Computed values

Compound  Symmetry  Method  Electrons per atom (filled shells, Ga 4p)  Band centre from the Fermi level (filled shells, Ga 4p) [eV]
Ag4Zn2Ga  Cmmm, no. 65  r2SCAN meta-GGA  3.2  -3.21